Au2Ti [I4/mmm, No. 139] by LAK (remark: doubtful: it includes the strain energy of another functional's geometry) → formation enthalpy -0.31 eV/atom